First-principles data

VOF$_2$ (vanadyl difluoride) (P2$_1$/c) was studied in DFT-HSE06, where its highest V on-site moment magnitude within atom-centered spheres equals 0.74 μB and its highest O on-site moment magnitude within atom-centered spheres equals 0.12 μB. Tl$_2$Ra$_2$Cu$_2$HgO$_8$ (I4mm) was studied in DFT-HSE06, where its highest Cu on-site moment magnitude within atom-centered spheres equals 0.68 μB. Within DFT-HSE06, KMnGeF$_5$ (C2/c) is found to have a highest Mn on-site moment magnitude within atom-centered spheres of 4.27 μB. Within DFT-HSE06, the vanadium molybdenum oxide V$_2$MoO$_6$ (P4$_2$/mnm) is found to have a highest V on-site moment magnitude within atom-centered spheres of 1.14 μB and a highest Mo on-site moment magnitude within atom-centered spheres of 0.78 μB. Within DFT-HSE06, the potassium silver fluoride KAg$_5$F$_8$ (P1) is found to have a highest Ag on-site moment magnitude within atom-centered spheres of 0.57 μB and a highest F on-site moment magnitude within atom-centered spheres of 0.12 μB. the cesium copper fluoride CsCu$_2$F$_5$ (P2$_1$/c) was studied in DFT-HSE06, where its highest Cu on-site moment magnitude within atom-centered spheres equals 0.83 μB. CaMnF6 (C2/m) was studied in DFT-HSE06, where its highest Mn on-site moment magnitude within atom-centered spheres equals 2.52 μB. Within DFT-HSE06, Na2PbVCl8 (P2/m) is found to have a highest V on-site moment magnitude within atom-centered spheres of 1.62 μB, a highest Pb on-site moment magnitude within atom-centered spheres of 0.14 μB and a highest Cl on-site moment magnitude within atom-centered spheres of 0.12 μB.